First-principles data

Crystal, Symmetry, Theory, Remark, net magnetic moment μ [Bohr magnetons per atom]
rhombohedral Li3ThC3N9, R-3m, r2SCAN, -, 0.00
orthorhombic InTeCl, Pnnm, r2SCAN+rVV10, -, 0.00
tetragonal Ag2MoZr2Sc, P4/mmm, r2SCAN, -, 0.00
rhombohedral Ti2NaSbO6, R3, r2SCAN, -, 0.00
tetragonal La2CaS4, I-42d, r2SCAN, -, 0.00
orthorhombic BeCsF3, Cmc21, r2SCAN, -, 0.00
monoclinic PtLi2Se3, C2/m, r2SCAN+rVV10, -, 0.00
monoclinic LaI5, P21/m, r2SCAN+rVV10, -, 0.00
Cs3CdI4Cl, I4/mcm, r2SCAN+rVV10, -, 0.00
monoclinic ThB2P2O10, Cc, r2SCAN, -, 0.00
orthorhombic CaNaI3, Pnma, r2SCAN+rVV10, -, 0.00
alpha-AlLiO2, -, r2SCAN, -, 0.00
tetragonal VNaN2, I-42d, r2SCAN, -, 0.00
orthorhombic PdGeS3, Cmmm, r2SCAN, -, 0.00
hexagonal NiBaNaH3, P63/mmc, r2SCAN, -, 0.00
hexagonal BeTiP, P-62m, r2SCAN, the magnetic order is undecided, 0.08